DFT results

1. calcium selenate (I41/a), Va_O^0, 24-atom supercell, elemental reference states: PBEsol defect formation enthalpy ΔHf 1.09 eV
2. blue gold (AuIn2), Ir_In, 1 out of 16: r2SCAN (remark: doubtful) density of states within about 0.4 eV of the Fermi energy 0.384 states/eV per atom
3. Ag2Zn2AlGaTe6 (P1): HSE06 mixing energy relative to AgZnGaTe3 and AgZnAlTe3 in the Cm structure 0.167 meV atom⁻¹
4. ScInAl2N4 (P3m1), (11-20) surface, 5.0 Å film: r2SCAN average nearest-neighbor distance 1.893 Å, extent of the slab's atomic coordinates along the surface normal 3.623 Å, minimum nearest-neighbour distance 1.789 Å
5. intermetallic TiCuAl5 (R3m), vanadium atom occupying a titanium lattice site, 1 out of 4: HSE06 energy of substitution 0.25 eV
6. Pb5S2Se3 (Immm): HSE06 theoretical widest band gap in the vicinity of the Fermi level 0.813 eV, theoretical HOMO-LUMO gap 0.813 eV
7. intermetallic Rh7Co2 (P-31m): PBEsol (remark: not the ground state) elastic constant C13 133.5 GPa, elastic constant C33 510.5 GPa, elastic constant C44 134.7 GPa, maximum local spin moment 1.611 μB, Voigt-Reuss-Hill Poisson ratio ν_VRH 0.261, longitudinal wave speed cL in a polycrystal 6.281 km s⁻¹
8. ordered AlSi0.5Ge0.5O3 (P31m): SevenNet-l3i5 (machine-learned potential) enthalpy of formation -2.47 eV atom⁻¹
9. SnGe4Si (Cm), (010) surface, 8.2 Å film, hydrogen-capped: GAM CBM depth below vacuum 3.23 eV
10. intermetallic Ca3PdAg2 (P4/mmm), Au_Pd, 1 out of 4: PBEsol energy of substitution -0.19 eV
11. Sr3Au9Ag2 (C2/m), neutral B interstitial, 28-atom cell, from the pure elements: HSE06 (remark: doubtful: it includes the strain energy of another functional's geometry) defect formation enthalpy ΔHf 2.12 eV
12. ordered Hg0.125Zn0.875S (Cm), Cu_i^0, periodic cell with 32 atoms: PBEsol+D3 theoretical widest band gap in the vicinity of the Fermi level 0.878 eV, theoretical HOMO-LUMO gap 0.000 eV